Simulation summary

We ran ωB97M-V//r²SCAN+rVV10 with a CCSD(T) cluster correction on the etch step (*NH)2(*O)SiF + HF(g) + HF(g) → (*NH)(*O)SiF2···*NH2 + HF(g) (HF adding across the Si-N back bond, with a second HF as the proton's relay; NH in place of two of the site's O neighbours) on hydroxylated (101) surface of α-cristobalite SiO₂ with 4.9 single silanol groups nm⁻² (1.63 nm² cell) (remark: not checked against measurements) and found that its coadsorption energy of the two molecules before reaction (negative = bound) is -0.80 eV, its E_rxn, isolated reactants to isolated products is -0.23 eV and its energy of the adsorbed product state with respect to the separated reactants is -0.82 eV.

We ran r²SCAN+rVV10 on the etch step (*Si)2(*SiH)SiF + HF(g) + H2O(g) → (*Si)2SiF2 + *SiH2 + H2O(g) (HF breaking the Si-Si dimer bond, with H2O as the proton's relay; biaxially strained by -2%) on (2×1)-reconstructed Si(100) surface with each dimer atom capped by a single H (1.14 nm² cell) (remark: not checked against measurements) and found that its coadsorption energy E_coads of both reactant molecules (negative = bound) is -0.84 eV, its E(separated products) − E(separated reactants) is -1.51 eV, its energy change on forming the adsorbed products from the separated reactants is -1.74 eV and its desorption energy E_des of the volatile product is 0.23 eV.

When the etch step (*N)2(*NH)Si(CH3) + HF(g) + H2O(g) → (*N)2(*NH)SiF + CH4(g) + H2O(g) (HF replacing CH3, with H2O as the proton's relay) on β-Si3N4(0001) with 6.0 NH2 and 6.0 NH per nm² (1.50 nm² cell) is calculated with HSE06-D3(BJ)//r²SCAN+rVV10 with a CCSD(T) cluster correction (remark: not checked against measurements), the coadsorption energy E_coads of both reactant molecules (negative = bound) is -1.15 eV, the E(separated products) − E(separated reactants) is -1.76 eV, the energy change on forming the adsorbed products from the separated reactants is -2.17 eV and the ΔE for desorbing both volatile reaction products is 0.42 eV.